DFT results

formula & space group & system & method & result & measured \\
\hline
Rb$_3$Mo$_2$Br$_9$ & R3m, rhombohedral & - & r²SCAN+rVV10 & density ρ 4.37 g/cc; cohesion energy 3.31 eV atom⁻¹ & - \\
S$_3$O$_4$Cl$_4$ & P1, triclinic & - & r²SCAN+D3 & density ρ 1.94 g/cc & - \\
Tl2Pd3S4 & Fddd & - & r2SCAN meta-GGA & density ρ 6.99 g/cc; decomposition energy (negative if stable) 17 meV/atom; cohesion energy 3.60 eV atom⁻¹ & - \\
Na2Mg(CO3)2 & R-3 & - & r²SCAN+rVV10 & density ρ 2.81 g/cc; decomposition energy (negative if stable) -9 meV/atom; cohesion energy 5.40 eV atom⁻¹ & density = 2.74 g/cm³ (eitelite) \\
Li$_3$Fe$_2$CrO$_6$ & C2/m, monoclinic & - & r²SCAN+U & density ρ 4.31 g/cc; decomposition energy (negative if stable) 17 meV/atom & - \\
lead diselenide & I4/mcm, tetragonal & - & r²SCAN+rVV10 & density ρ 7.56 g/cc; decomposition energy (negative if stable) 31 meV/atom; cohesion energy 3.25 eV atom⁻¹; D(E$_F$) 0.01 per eV per atom & - \\
Ag$_2$SnTe$_2$ & P2/c, monoclinic & - & r²SCAN+rVV10 & density ρ 7.20 g/cc; decomposition energy (negative if stable) 31 meV/atom; cohesion energy 3.10 eV atom⁻¹ & - \\
CsVF$_3$ & P6$_3$/mmc, hexagonal & - & r²SCAN+U+rVV10 & density ρ 4.53 g/cc; decomposition energy (negative if stable) 47 meV/atom & - \\
TaW$_3$C & P4/mmm, tetragonal & - & r2SCAN meta-GGA & density ρ 17.20 g/cc; decomposition energy (negative if stable) 167 meV/atom; cohesion energy 8.00 eV atom⁻¹; D(E$_F$) 0.59 per eV per atom & - \\
Ta9W4Os3Se2 & P4mm & - & r²SCAN+rVV10 & density ρ 16.69 g/cc; decomposition energy (negative if stable) 102 meV/atom; cohesion energy 8.09 eV atom⁻¹; D(E$_F$) 0.55 per eV per atom & - \\
Nd$_3$FeO$_6$ & Cmc2$_1$, orthorhombic & - & r²SCAN+U & density ρ 6.46 g/cc; decomposition energy (negative if stable) 8 meV/atom & - \\
TlNi(CN)3 & C2 & no spin & r2SCAN meta-GGA & density ρ 3.81 g/cc; cohesion energy 5.25 eV atom⁻¹ & - \\
Y$_2$Fe$_3$Ga$_3$Se$_{12}$ & P6$_3$, hexagonal & - & r2SCAN meta-GGA & density ρ 4.76 g/cc; cohesion energy 3.92 eV atom⁻¹ & - \\
half-Heusler GdPdBi & - & - & DFT (PBE) & density ρ 10.08 g/cc; decomposition energy (negative if stable) -122 meV/atom; cohesion energy 4.25 eV atom⁻¹; D(E$_F$) 0.02 per eV per atom & - \\
GdMn$_3$V$_4$O$_{12}$ & Im$\bar{3}$, cubic & - & r²SCAN+U & density ρ 5.78 g/cc; decomposition energy (negative if stable) 38 meV/atom & - \\
vacancy-ordered double perovskite potassium hexachloropalladate & - & - & r2SCAN meta-GGA & density ρ 2.84 g/cc; decomposition energy (negative if stable) -112 meV/atom; cohesion energy 2.91 eV atom⁻¹ & - \\
PuZr$_2$Si$_2$Te$_2$ & I4/mmm, tetragonal & - & DFT (PBE) & density ρ 7.98 g/cc; decomposition energy (negative if stable) 176 meV/atom; cohesion energy 5.04 eV atom⁻¹; D(E$_F$) 0.92 per eV per atom & - \\
BeCoCl$_4$ & I$\bar{4}$, tetragonal & - & r²SCAN+U & density ρ 2.45 g/cc; decomposition energy (negative if stable) 25 meV/atom & - \\
ScIBr & P-1 & - & r²SCAN+rVV10 & density ρ 4.61 g/cc; decomposition energy (negative if stable) 6 meV/atom; cohesion energy 3.92 eV atom⁻¹ & - \\
sodium hexachlorotitanate(III) & P2$_1$/c, monoclinic & - & r²SCAN+U+rVV10 & density ρ 2.45 g/cc; decomposition energy (negative if stable) 0 meV/atom & - \\
germanium phosphide & P4/mmm, tetragonal & - & r²SCAN+D4 & density ρ 4.85 g/cc; decomposition energy (negative if stable) 117 meV/atom; D(E$_F$) 0.25 per eV per atom & GeP (tetragonal high-pressure phase (distorted NaCl), quenched, I4mm): density = 4.9 g/cm³ (X-ray density) \\
NaHP$_2$O$_6$ & C2, monoclinic & - & r2SCAN meta-GGA & density ρ 2.31 g/cc; cohesion energy 4.84 eV atom⁻¹ & - \\
CsNpO4 & P4/mmm & - & DFT (PBE) & density ρ 6.04 g/cc; decomposition energy (negative if stable) -82 meV/atom; cohesion energy 5.52 eV atom⁻¹ & - \\
Sc$_{2}$HgF$_{8}$ & C2/m & - & r2SCAN meta-GGA & density ρ 5.99 g/cc; decomposition energy (negative if stable) 56 meV/atom; cohesion energy 4.89 eV atom⁻¹ & - \\